Computed values

Crystal & Symmetry & System & Method & Remark & Result \\
\hline
Ti2WCr3 & P4/mmm & - & rev-vdW-DF2 & - & total magnetic moment per atom 0.23 μB per atom \\
InGaAl2P4 & R3m & - & DFT-HSE06 & - & calculated maximum bandgap in the neighbourhood of the Fermi energy 1.925 eV; calculated electronic gap between occupied and empty levels 1.925 eV \\
Zn2SnSiN4 & I-4 & bismuth-on-tin substitution (BiSn), 1/5 substitution & mBJ & - & net spin magnetization integrated over the cell 1 μ_B; maximum site-projected spin moment 0.192 μ_B \\
ScZr5Ru4 & P4/mmm & - & DFT-r2SCAN & - & a-axis length 3.270 Å; unit-cell parameter c 17.29 Å \\
(100)-oriented HgTlCl surface & P4/nmm & 6.5 Å thick film & r2SCAN+SOC & - & calculated minimum direct band gap 2.439 eV \\
Mg2PbSnTe4 & P2/m & - & DFT-PBEsol & - & ΔH_f -0.56 eV per atom \\
(110)-oriented La2Se3 surface & P21/m & 11.3 Å thick film & DFT-HSE06 & - & average nearest-neighbor distance ⟨d_NN⟩ 2.905 Å; film thickness measured between the outermost atomic centers 10.64 Å; shortest interatomic distance 2.844 Å \\
MgCdZn3Te5 & Imm2 & (010) surface, 8.8 Å film & DFT-PBEsol & - & calculated minimum direct band gap 1.802 eV \\
RbSbO2 & C2/c & neutral copper interstitial (Cu_i), 32-site supercell & DFT-r2SCAN & - & net spin magnetization integrated over the cell 1 μ_B; maximum site-projected spin moment 0.057 μ_B \\
(100)-oriented Ca2NbN3 surface & C2/c & 9.2 Å thick film & DFT-HSE06 & - & electron affinity χ 2.47 eV \\
LiNbO3-type ZnSnO3 & R3c & molybdenum-on-tin substitution (MoSn), 1/8 substitution & TASK & - & net spin magnetization integrated over the cell 2 μ_B; maximum site-projected spin moment 1.784 μ_B \\
K2PdF3Cl & Amm2 & silver-on-palladium substitution (AgPd), 1/4 substitution & DFT-r2SCAN & - & net spin magnetization integrated over the cell 1 μ_B; maximum site-projected spin moment 0.495 μ_B \\
RbHS & P21/m & - & evGW0@r2SCAN & - & calculated minimum direct band gap 5.881 eV \\
Cd5Se3Te2 & I-4m2 & (100) surface, 4.4 Å film & DFT (LDA) & doubtful: it includes the strain energy of another functional's geometry & surface energy 0.33 J/m2 \\
(100)-oriented Rb2NiBr5 surface & I4mm & 11.1 Å thick film & HISS & - & calculated bandgap 1.12 eV \\
(010)-oriented InGaS2 surface & P21/m & 11.0 Å thick film & PET-OMAD-S (machine-learned potential) & - & surface energy 0.28 J/m2 \\